a-SiO2 (4.1 OH/nm²), reaction O-H* + SiPh(OMe)3 → O-SiPh(OMe)2* + MeOH (SiPh(OMe)3 = trimethoxy(phenyl)silane), A = 1.45 nm², P = 10 Pa / transition-state theory on rev-vdW-DF2//r2SCAN+rVV10 (remark: not checked against measurements; one patch of a glass that a learned potential made; the slab has a lower form) / activation energy from the local Arrhenius slope for gaseous product desorption at 250 °C 0.35 eV / lg(k_des/s⁻¹) for gaseous product desorption, T = 250 °C 12.0
a-Ta2O5 (4.7 OH/nm²), reaction O-H* + Ru(EtCp)(dmpd) → O-Ru(EtCp)* + Hdmpd (Ru(EtCp)(dmpd) = (2,4-dimethylpentadienyl)(ethylcyclopentadienyl)ruthenium), A = 1.27 nm², P = 10 Pa / transition-state theory on optB88-vdW//r2SCAN+rVV10 (remark: not checked against measurements; one patch of a glass that a learned potential made; the slab has a lower form; with estimated vibrations) / activation energy from the local Arrhenius slope for gaseous product desorption at 250 °C 1.87 eV / lg(k_des/s⁻¹) for gaseous product desorption, T = 250 °C 1.6
NH2/NH3-terminated AlN(0001), with NH2 on 3/4 and NH3 on 1/4 of the topmost Al atoms, reaction Mo(cht)(CO)3 → Mo(cht)(CO)2* + CO (Mo(cht)(CO)3 = tricarbonyl(cycloheptatriene)molybdenum), A = 1.00 nm², P = 10 Pa / transition-state theory on ωB97M-V//r2SCAN+rVV10 (remark: not checked against measurements; the polar slab has an unscreened field) / activation energy from the local Arrhenius slope for gaseous product desorption at 250 °C 0.13 eV / lg(k_des/s⁻¹) for gaseous product desorption, T = 250 °C 12.4
a-Al2O3 (7.2 OH/nm²), reaction [C2H3O2]* + Mo(cht)(CO)3 → [C2H3O2]Mo(cht)(CO)2* + CO (Mo(cht)(CO)3 = tricarbonyl(cycloheptatriene)molybdenum) at a full inhibitor layer of acetic acid (bound by AcOH + OH* → C2H3O2* + H2O; 5.4 per nm²), A = 1.11 nm², P = 10 Pa / transition-state theory on HSE06-D3(BJ)//r2SCAN+rVV10 (remark: not checked against measurements; one patch of a glass that a learned potential made; the reference layer relaxed to a lower form; the slab has a lower form; with estimated vibrations) / activation energy from the local Arrhenius slope for gaseous product desorption at 250 °C 0.23 eV / lg(k_des/s⁻¹) for gaseous product desorption, T = 250 °C 12.1
β-Si3N4(0001) with 6.0 OH and 6.0 NH per nm², carrying the product of Ru(dmbd)(CO)3 → Ru(dmbd)(CO)2* + CO, reaction Ru(dmbd)(CO)2* + H2 → Ru(dmbd)(CO)2(H2) (which leaves the surface), A = 1.50 nm², P = 10 Pa / transition-state theory on HSE06-D3(BJ)//r2SCAN+rVV10 (remark: not checked against measurements; the slab has a lower form) / activation energy from the local Arrhenius slope for gaseous product desorption at 250 °C 0.48 eV / lg(k_des/s⁻¹) for gaseous product desorption, T = 250 °C 12.8
bare Mo(110), reaction [C4H9S]* + InMe3 → Me* + [C4H9S]InMe2 (InMe3 = trimethylindium) at a full inhibitor layer of butanethiol (bound by BuSH → C4H9S* + ½ H2; 5.9 per nm²), 1.54 nm² cell, gas at 10 Pa / transition-state theory on r2SCAN+rVV10 (remark: not checked against measurements; other bonds change too; with estimated vibrations) / activation energy from the local Arrhenius slope for gaseous product desorption at 250 °C 0.96 eV / log10(ν_des / s⁻¹) of the gaseous product at 250 °C 20.4 / lg(k_des/s⁻¹) for gaseous product desorption, T = 250 °C 11.2
a-HfO2 (6.7 OH/nm²), reaction OH* + Hacac → acac* + H2O (Hacac = acetylacetone (enol)), A = 1.19 nm², P = 10 Pa / transition-state theory on optB88-vdW//r2SCAN+rVV10 (remark: not checked against measurements; one patch of a glass that a learned potential made) / activation energy from the local Arrhenius slope for gaseous product desorption at 250 °C 0.60 eV / lg(k_des/s⁻¹) for gaseous product desorption, T = 250 °C 10.5
a-TiO2 (4.1 OH/nm²), reaction O-H* + Ru(EtCp)2 → O-Ru(EtCp)* + EtCpH (Ru(EtCp)2 = bis(ethylcyclopentadienyl)ruthenium) at a full inhibitor layer of 3-hexyne (bound by hexyne + H* → C6H11*; 2.7 per nm²), less one molecule per cell,, A = 1.46 nm², P = 10 Pa / transition-state theory on rev-vdW-DF2//r2SCAN+rVV10 (remark: not checked against measurements; one patch of a glass that a learned potential made; the separated products may be too high; with estimated vibrations) / activation energy from the local Arrhenius slope for gaseous product desorption at 250 °C 1.28 eV / lg(k_des/s⁻¹) for gaseous product desorption, T = 250 °C 6.0
clean TiN (100) facet, reaction [C6H6N]* + Ru(PhEt)(Et-chd) → [C6H6N]Ru(PhEt)* + Et-chd (Ru(PhEt)(Et-chd) = (1-ethyl-1,4-cyclohexadiene)(ethylbenzene)ruthenium) at a full inhibitor layer of aniline (bound by aniline → C6H6N* + ½ H2; 4.5 per nm²), less one molecule per cell,, A = 1.78 nm², P = 10 Pa / transition-state theory on rev-vdW-DF2//r2SCAN+rVV10 (remark: not checked against measurements; with estimated vibrations) / activation energy from the local Arrhenius slope for gaseous product desorption at 250 °C 0.50 eV / lg(k_des/s⁻¹) for gaseous product desorption, T = 250 °C 9.7
amorphous Si2N2O with surface coverages of 1.7 nm⁻² for NH2, 3.4 nm⁻² for OH and 3.4 nm⁻² for NH, reaction Ru(tmm)(CO)3 → Ru(tmm)(CO)2* + CO (Ru(tmm)(CO)3 = tricarbonyl(trimethylenemethane)ruthenium), A = 1.18 nm², P = 10 Pa / transition-state theory on optB88-vdW//r2SCAN+rVV10 (remark: not checked against measurements; its edge-sharing tetrahedra may be unusually reactive; one patch of a glass that a learned potential made; the slab has a lower form; with estimated vibrations) / activation energy from the local Arrhenius slope for gaseous product desorption at 250 °C 0.24 eV / lg(k_des/s⁻¹) for gaseous product desorption, T = 250 °C 11.1